DFT results

1. trigonal CSiSn$_{2}$ (space group P3m1, trigonal), uniaxial strain ε = -1% along [0001]: GGA-PBEsol (remark: without LO-TO splitting) highest-frequency Γ mode without LO–TO splitting 542 cm⁻¹
2. tetragonal CdK$_{2}$S$_{4}$Sn (space group I$\bar{4}$, tetragonal), under an applied pressure of 2 GPa: GGA-PBEsol (remark: without LO-TO splitting) highest-frequency Γ mode without LO–TO splitting 362 cm⁻¹
3. tetragonal CuGe$_{2}$PdSr (space group I$\bar{4}$m2, tetragonal), under an applied pressure of 16 GPa: HSE06 hybrid DFT (remark: without LO-TO splitting) highest-frequency Γ mode without LO–TO splitting 270 cm⁻¹
4. tetragonal BaSSe$_{2}$ (space group P$\bar{4}$2$_{1}$m, tetragonal), uniaxial strain ε = -2% along [100]: HISS (remark: without LO-TO splitting) highest-frequency Γ mode without LO–TO splitting 418 cm⁻¹